DFT results

| compound | space group | case | theory | remark | result |
|---|---|---|---|---|---|
| bare RuAl(110) | - | ordered monolayer of the thiol C11H22S (R-SH → RS* + ½ H2, R = undec-10-enyl), 5.32 molecules per nm², 2 per cell | rev-vdW-DF2 | r2SCAN+rVV10's magnetism here may be an artefact | number of gauche dihedrals in the tail chains 0 per cell; average number of bonds anchoring the adsorbate to the surface 2 per molecule; average S(molecule)–Ru(surface) bond distance 2.35 Å |
| V2N | P-31m | dissolved Zr, rich limits set by the pure elements or spontaneous vacancies, ignoring other compounds | optB86b-vdW on r²SCAN geometries | the same calculation in r2SCAN missed its lab check | equilibrium Ea for V-vacancy-assisted diffusion from the ground-state site, V-rich 5.16 eV; activation energy for V-vacancy-mediated diffusion at equilibrium under N-rich conditions, referenced to the most stable site 3.52 eV |